Calculated properties

At the PBEsol on r2SCAN geometries level, molybdenum diffusion via vacancies in hexagonal N1 Ta1 (space group P-62m, hexagonal) (on Ta's site, paired with a vacancy of Ta) (remark: not checked against measurements; activation energies built on it missed their lab check) shows a barrier to migration parallel to the (001) plane of 4.42 eV, an E<sub>m</sub> (3D), upper bound of 5.30 eV and a highest saddle-point energy for solute jumps, relative to the most stable solute–vacancy pair of 3.90 eV. At the rev-vdW-DF2 level, the band of the skeletal bend at C bonded to Mo and O (mixed with the skeletal bend at Mo bonded to five C and O; skeletal bend at O bonded to C and Hf; the 4th highest in wavenumber of 4 such; one mode per cell) at the reacting site after the step Mo(CO)6 → Mo(CO)5* + CO on (-111) facet of monoclinic HfO<sub>2</sub> hydroxylated to 2.3 terminal and 2.3 bridging OH sites per nm² (1.3 nm² cell) (remark: not checked against measurements; the product may have lower forms) shows an absolute IR intensity A per cell (E-field perpendicular to the surface) of 0.1 km/mol. At the HSE06 level, the Ca<sub>Al</sub>–La<sub>Al</sub> center in corundum (Al<sub>2</sub>O<sub>3</sub>) (in its lowest form at each charge) (remark: not checked against measurements) shows a defect relaxation volume for q = 0 of 28.4 Å³. At the HSE06 on r2SCAN geometries level, an O atom (bonded to 1 In and 3 Zn; 2.85 Å from the defect) at an O vacancy with one H 2.1 Å away (charge -1; as H on metal; the missing O was bonded to 2 In and 1 Ga; the metals nearest to the vacant site are Ga at 1.5 Å, In at 1.7 Å, In at 2.3 Å, Ga at 3.8 Å and In at 3.9 Å) in amorphous indium gallium zinc oxide with an atomic ratio of In:Ga:Zn = 2:1:1 (remark: such values missed their lab check; a learned potential made the glass; metals trap two of the electrons, and in HSE06 such forms are almost never as stable as charge +1) shows a ¹⁷O C_Q of 3.62 MHz. According to PBEsol ΔSCF on r2SCAN geometries, the C<sub>O</sub>–W<sub>In</sub> center in cubic In<sub>2</sub>O<sub>3</sub> (charge +1, on the In site with 6 O at 2.13 to 2.23 Å, atom: O with 1 W at 1.94 Å and 3 In at 2.26 to 2.39 Å, 1.9 Å from the defect) (remark: such values missed their lab check) has an O 1s core-level shift relative to the perfect crystal of 0.90 eV. According to HSE06 on r2SCAN geometries, a Ga atom (neighbours O at 1.83, 1.84 and 1.86 Å; H at 1.65 Å; nearest metal Zn at 3.08 Å; 1.65 Å from the defect) at an O vacancy holding one H (charge +1; as H on metal; the missing O was bonded to 1 Ga and 2 Zn; nearest metals Ga at 1.8 Å, Zn at 2.1 Å, Zn at 2.8 Å, Zn at 3.2 Å and Zn at 3.3 Å) in amorphous In-Ga-Zn oxide (In:Ga:Zn = 1:1:4) (remark: such values missed their lab check; a learned potential made the glass) has a ⁷¹Ga QCC (C_Q) of -5.9 MHz and a quadrupole asymmetry parameter η of 0.36. According to r2SCAN+rVV10 on rev-vdW-DF2 geometries, an ordered monolayer of the carboxylic acid C13H26O2 (R-COOH → RCOO* + ½ H2, R = dodecyl) on bare WC(0001), ending in W (4.55 molecules per nm², 1 per cell) (remark: this kind of calculation missed its lab check; such changes were mostly too negative; a carboxylate has bent over, and binds through its carbon too) has a work function change upon coating of -0.73 eV. According to PBEsol on HSE06 geometries, the C<sub>Si</sub>–Te<sub>Si</sub> center in c-Si (charge +1, spin 1/2, about C3v symmetry, nucleus: Si with 4 Si at 2.36 Å, 9.24 Å from the atom with the most spin, mean of 3 alike) (remark: sensitive to the k-mesh) has a N↑ − N↓ in the atom's Voronoi cell of 0.004 electrons. According to r2SCAN, a Si dangling bond (backed by three O) with added O near the interface of SiO2 on Si0.5Ge0.5(001) strained to Si (3.2 Å into the amorphous SiO2 from interface 2) (remark: one site in one model; shallow levels aren't counted; a lower structure may be missing; the passivant also bonds to other atoms) has a defect charge q stable over the whole Si<sub>0.5</sub>Ge<sub>0.5</sub> bandgap of -1 e. According to LAK on r2SCAN geometries, an O atom (bonded to 3 In and 1 Zn; 3.06 Å from the defect) at an O vacancy (charge +2; the missing O was bonded to 4 In and 1 Zn; nearest metals In at 2.3 Å, In at 2.3 Å, Zn at 2.4 Å, In at 2.4 Å and In at 2.5 Å) in a-InZnO (In:Zn = 2:1) (remark: such values missed their lab check; a learned potential made the glass) has a ¹⁷O C_Q of -3.15 MHz. At the HSE06 level, Re<sub>Zn</sub> in tetragonal ordered Mg<sub>0.5</sub>Zn<sub>0.5</sub>Se (space group P-4m2, tetragonal) (an ordered alloy) (remark: spin-orbit coupling matters here, and is left out; less sure for a partly filled d or f shell; a charge may not be stable; the host's gap may be too narrow) shows an E(3+/2+) - E<sub>VBM</sub> of 0.16 eV and an E<sub>CBM</sub> - E(3+/2+) of 2.78 eV. At the ωB97M-V//r2SCAN+rVV10 level, the reaction YCl3(CO)* + 3 H* (on O) → Y vacancy holding 3 H + YCl3(CO)(g) at a top Y atom (originally bonded to 5 O) on Y<sub>2</sub>O<sub>3</sub> (bixbyite), (111) surface, no adsorbates (1.94 nm² cell) (remark: not checked against measurements; a state may be metastable) shows a desorption energy (E<sub>des</sub>) of the etch product of 7.31 eV.